DFT results

When a free-standing (010) film of 6 cation layers cut from polar orthorhombic (Pca21) HfO2 (polar axis c, at +3% biaxial strain, bare) is calculated with one-shot HSE06 on r²SCAN+rVV10 orbitals and geometries (remark: not checked against measurements), the energy of the equally strained crystal that it was cut from relative to the bulk monoclinic (P21/c) phase without strain is 135.9 meV per cation.